First-principles data

rev-vdW-DF2 gives CH3CHCH2* → CH2CHCH2* + H* on Co/Si-terminated CoSi2(110) (remark: this method missed its lab check) an activation barrier from the adsorbed reactant of 0.85 eV and an energy of the transition state relative to the gas-phase reactant of -0.51 eV.